Computed values

Task: estimate the r²SCAN with HSE06 band edges result for Cd_Si in alpha-quartz SiO₂ [No. 154] (remark: further charges may be stable).
Answer: transition level above valence band (-1/-2) 4.31 eV and transition level below conduction band (-1/-2) 3.47 eV